Calculated properties

crystal	functional	electron drift velocity vd at breakdown [10⁷ cm/s]
10-µm-thick 3C-AlGaN₂ drift layer with a doping concentration of 1 × 10¹⁶ cm⁻³	PBE electron-phonon scattering with PBE bands corrected to HSE06, in an energy-diffusion equation	0.929